PBEsol predicts that InLaTe (space group P4/nmm) has an elastic stiffness c33 of 77.52 GPa, an elastic stiffness c44 of 16.17 GPa, an isotropic Poisson ratio (VRH) of 0.299, a polycrystalline longitudinal elastic wave velocity v_l of 3.477 km/s, an isotropic aggregate V_S of 1.860 km/s and a θ_D from elastic constants of 200.1 K.
WC predicts that CdLi2O4Pb (space group I-42m) (remark: doubtful: it includes the strain energy of another functional's geometry) has a ΔE_f of -1.33 eV per atom.
r2SCAN predicts that Ge2O6Zr (space group P-31m) (strained +2.25% in shear between [11-20] and [0001]) (remark: without LO-TO splitting) has a highest optical phonon frequency at Γ of 772 1/cm.
PBEsol predicts that Ag2NiO4Pd (space group P2/m) has a lowest optical phonon frequency at Γ (imaginary shown as negative) of 36.10 1/cm.
r2SCAN predicts that NbO6Pb2Ti (space group P4/mmm) ((001) in-plane biaxial strain of +1%) has a theoretical bandgap of 0.00 eV.
HSE06+D3(BJ) gives MoS3TeW (space group P3m1) (in the WVS3Te lattice) (remark: without LO-TO splitting) a highest optical phonon frequency at Γ of 485 1/cm.
r²SCAN+rVV10 gives ordered Sc0.25Al0.75N (space group P3m1) (under biaxial strain of +1% in the (0001) plane, other dimensions fixed) an energy relative to the unstrained structure of 3.097 meV atom⁻¹ and an average in-plane stress (σ_xx + σ_yy)/2 (tensile > 0) of 4.403 GPa.
HSE06 predicts that PtPdGe4 (space group P4/mmm) (on the lattice of PtPdSn4) (remark: without LO-TO splitting) has a highest optical phonon frequency at Γ of 123 1/cm.
BLYP gives AlB2InPSb3 (space group Pmm2) (remark: doubtful: it includes the strain energy of another functional's geometry) an InAlB2P4–InAlB2Sb4 mixing energy (Pmm2 endmembers as reference) of 29.05 meV atom⁻¹.
r2SCAN predicts that zinc-blende aluminium arsenide (strained +2.4% in shear between [001] and [110]) has an energy relative to the unstrained structure of 2.407 meV atom⁻¹ and a shear stress of 1.406 GPa.
r2SCAN gives HfPt2S4Se2 (space group P-3m1) (remark: doubtful: it includes the strain energy of another functional's geometry) a ΔE_f of -0.90 eV per atom.
HISS+SOC predicts that CdMgS3Zn (space group Imm2) has a theoretical bandgap of 3.56 eV.